Simulation summary

CsPbBrCl2 (space group P4/mmm) / PET-OMAD-S (machine-learned potential) / volume: 37.1 Å³/atom
Sc3TiN4 (space group Pm-3m) / PBE / volume: 11.0 Å³/atom
LiCuTi4S8 (space group F-43m) / r²SCAN / volume: 18.1 Å³/atom
Ta2GaC MAX phase / PBEsol / volume: 14.0 Å³/atom